## amorphous InGaZnO4 of low density (5.24 g/cm³), 15 O atoms (those within 4 Å of the defect) at an O vacancy with one H 3.1 Å away (charge -1; as H on metal; the missing O was bonded to 1 In, 2 Ga and 1 Zn; the metals nearest to the vacant site are Zn at 1.6 Å, In at 2.0 Å, Ga at 2.3 Å, In at 3.2 Å and Ga at 3.4 Å)
r²SCAN results
remark: not checked against measurements; a learned potential made the glass; it may ionize in a larger cell; metals trap two of the electrons, and in HSE06 such forms are almost never as stable as charge +1; without the cell's charged background, about 0.2 eV higher per unit of positive charge
mean initial-state chemical shift in O 1s binding energy with respect to the same sites in the defect-free host: -0.11 eV

## amorphous In-Ga-Zn oxide (In:Ga:Zn = 1:1:2), 10 O atoms (those within 4 Å of the defect) at an O vacancy (charge +2; the missing O was bonded to 1 In, 1 Ga and 1 Zn; nearest metals In at 2.2 Å, Ga at 2.3 Å, Zn at 2.4 Å, Zn at 3.2 Å and Zn at 3.3 Å)
r²SCAN results
remark: not checked against measurements; a learned potential made the glass; without the cell's charged background, about 0.2 eV higher per unit of positive charge
mean initial-state chemical shift in O 1s binding energy with respect to the same sites in the defect-free host: 0.32 eV

## amorphous oxide with a metal composition of In:Ga:Zn = 2:1:2, 15 O atoms (those within 4 Å of the defect) at an O vacancy holding one H (charge -1; as H on metal; the missing O was bonded to 2 In and 1 Ga; nearest metals Ga at 1.6 Å, In at 1.6 Å, In at 2.8 Å, Ga at 3.2 Å and Zn at 3.5 Å)
r²SCAN results
remark: not checked against measurements; a learned potential made the glass; it may ionize in a larger cell; metals trap two of the electrons, and in HSE06 such forms are almost never as stable as charge +1; without the cell's charged background, about 0.2 eV higher per unit of positive charge
mean initial-state chemical shift in O 1s binding energy with respect to the same sites in the defect-free host: 0.06 eV

## amorphous oxide with a metal composition of In:Ga:Zn = 1:3:2, 11 O atoms (those within 4 Å of the defect) at an O vacancy (charge +2; the missing O was bonded to 2 Ga and 1 Zn; nearest metals Ga at 2.0 Å, Zn at 2.2 Å, Ga at 2.2 Å, Ga at 2.9 Å and Ga at 2.9 Å)
r²SCAN results
remark: not checked against measurements; a learned potential made the glass; without the cell's charged background, about 0.2 eV higher per unit of positive charge
mean initial-state chemical shift in O 1s binding energy with respect to the same sites in the defect-free host: 0.47 eV

## amorphous oxide with a metal composition of In:Ga:Zn = 1:3:6, 12 O atoms (those within 4 Å of the defect) at interstitial H (charge -1; as H on metal; nearest metals Zn at 1.7 Å, Zn at 1.9 Å, Zn at 2.0 Å, Zn at 3.1 Å and Zn at 3.4 Å)
r²SCAN results
remark: not checked against measurements; a learned potential made the glass; usually not the lowest form at this charge; includes a lasting rearrangement of the glass; without the cell's charged background, about 0.2 eV higher per unit of positive charge
mean initial-state chemical shift in O 1s binding energy with respect to the same sites in the defect-free host: 0.10 eV

## amorphous In-Ga-O with In:Ga = 1:5, 14 non-hydroxyl O atoms (those within 4 Å of the defect) at interstitial H (charge -1; as a hydroxyl; nearest metals Ga at 2.3 Å, Ga at 2.5 Å, Ga at 2.6 Å, Ga at 2.7 Å and Ga at 2.7 Å)
r²SCAN results
remark: not checked against measurements; a learned potential made the glass; metals trap two of the electrons, and in HSE06 such forms are almost never as stable as charge +1; includes a lasting rearrangement of the glass; without the cell's charged background, about 0.2 eV higher per unit of positive charge
mean initial-state chemical shift in O 1s binding energy with respect to the same sites in the defect-free host: -0.20 eV

## amorphous Ga-Zn-O with Ga:Zn = 1:1, 90 O atoms, defect-free, quenched sample 3
r²SCAN results
remark: not checked against measurements; a learned potential made the glass
initial-state contribution to the oxygen 1s binding-energy shift, averaged over the 31 sites bonded to 2 gallium and 1 zinc atoms and referenced to the average of all oxygen sites: -0.09 eV
initial-state contribution to the oxygen 1s binding-energy shift, averaged over the 11 sites bonded to 2 gallium and 2 zinc atoms and referenced to the average of all oxygen sites: 0.31 eV
average initial-state O 1s binding energy shift of the 8 atoms coordinated by 3 Ga, relative to the average over all O atoms: 0.51 eV
initial-state contribution to the oxygen 1s binding-energy shift, averaged over the 4 sites bonded to 3 gallium and 1 zinc atoms and referenced to the average of all oxygen sites: 0.49 eV
initial-state contribution to the oxygen 1s binding-energy shift, averaged over the 22 sites bonded to 1 gallium and 2 zinc atoms and referenced to the average of all oxygen sites: -0.35 eV
initial-state contribution to the oxygen 1s binding-energy shift, averaged over the 10 sites bonded to 1 gallium and 3 zinc atoms and referenced to the average of all oxygen sites: 0.22 eV

## amorphous oxide with a metal composition of In:Ga:Zn = 1:2:1, 12 O atoms (those within 4 Å of the defect) at an O vacancy holding one H (charge +1; as H on metal; the missing O was bonded to 2 In and 1 Ga; nearest metals Ga at 1.9 Å, In at 2.3 Å, In at 2.3 Å, Zn at 3.0 Å and In at 3.7 Å)
r²SCAN results
remark: not checked against measurements; a learned potential made the glass; without the cell's charged background, about 0.2 eV higher per unit of positive charge
mean initial-state chemical shift in O 1s binding energy with respect to the same sites in the defect-free host: 0.16 eV

## amorphous In-Zn-O with In:Zn = 5:1, 12 O atoms (those within 4 Å of the defect) at interstitial H (charge -1; as H on metal; nearest metals In at 1.8 Å, In at 2.2 Å, In at 2.8 Å, In at 3.0 Å and In at 3.3 Å)
r²SCAN results
remark: not checked against measurements; a learned potential made the glass; the structure isn't a minimum in HSE06; usually not the lowest form at this charge; without the cell's charged background, about 0.2 eV higher per unit of positive charge
mean initial-state chemical shift in O 1s binding energy with respect to the same sites in the defect-free host: -0.11 eV

## amorphous oxide with a metal composition of In:Ga:Zn = 3:2:1, 19 O atoms (those within 4 Å of the defect) at an O vacancy with one H 2.9 Å away (charge -1; as H on metal; the missing O was bonded to 1 In, 1 Ga and 2 Zn; the metals nearest to the vacant site are Ga at 1.7 Å, In at 1.9 Å, Zn at 2.2 Å, Zn at 2.3 Å and In at 3.6 Å)
r²SCAN results
remark: not checked against measurements; a learned potential made the glass; it may ionize in a larger cell; metals trap two of the electrons, and in HSE06 such forms are almost never as stable as charge +1; without the cell's charged background, about 0.2 eV higher per unit of positive charge
mean initial-state chemical shift in O 1s binding energy with respect to the same sites in the defect-free host: -0.11 eV

## amorphous oxide with a metal composition of In:Ga:Zn = 1:4:1, 102 O atoms, defect-free, quenched sample 8
r²SCAN results
remark: not checked against measurements; a learned potential made the glass
initial-state contribution to the oxygen 1s binding-energy shift, averaged over the 14 sites bonded to 2 gallium and 1 zinc atoms and referenced to the average of all oxygen sites: -0.07 eV
average initial-state O 1s binding energy shift of the 25 atoms coordinated by 3 Ga, relative to the average over all O atoms: 0.16 eV
initial-state contribution to the oxygen 1s binding-energy shift, averaged over the 5 sites bonded to 3 gallium and 1 zinc atoms and referenced to the average of all oxygen sites: 0.20 eV
initial-state contribution to the oxygen 1s binding-energy shift, averaged over the 4 sites bonded to 2 indium and 1 gallium atoms and referenced to the average of all oxygen sites: -0.10 eV
initial-state contribution to the oxygen 1s binding-energy shift, averaged over the 3 sites bonded to 2 indium and 2 gallium atoms and referenced to the average of all oxygen sites: 0.10 eV
initial-state contribution to the oxygen 1s binding-energy shift, averaged over the 22 sites bonded to 1 indium and 2 gallium atoms and referenced to the average of all oxygen sites: -0.09 eV

## amorphous In2O3, 12 non-hydroxyl O atoms (those within 4 Å of the defect) at interstitial H (charge -1; as a hydroxyl; nearest metals In at 2.6 Å, In at 2.7 Å, In at 2.7 Å, In at 2.9 Å and In at 2.9 Å)
r²SCAN results
remark: not checked against measurements; a learned potential made the glass; metals trap two of the electrons, and in HSE06 such forms are almost never as stable as charge +1; includes a lasting rearrangement of the glass; without the cell's charged background, about 0.2 eV higher per unit of positive charge
mean initial-state chemical shift in O 1s binding energy with respect to the same sites in the defect-free host: -0.18 eV